Ni→Al substitution (Ni in place of Al) at the Σ3 (112)[11̄0] symmetric tilt GB in CsCl-structure NiAl, on an Al site 1.3 Å from the boundary plane, one antisite atom per 0.80 nm² | r2SCAN meta-GGA (remark: not checked against measurements) | ΔE_seg from a substitutional site in bulk NiAl (negative = attractive): -0.44 eV